Computed values

crystal & system & method & remark & length of the shortest adsorbate-to-surface F-Hf bond [Å] & largest Xe-F bond length change upon adsorption [Å] \\
\hline
XeF2 on an aminated monoclinic HfO2(001) slab with 3.8 bridging NH2 and 3.8 bridging OH per nm² & adsorbed without dissociation, 0.95/nm² & r2SCAN+rVV10 & the surface is metastable, as it has a lower form; at best metastable, as a reacted form is lower in r2SCAN+rVV10 & 2.44 & 0.064 \\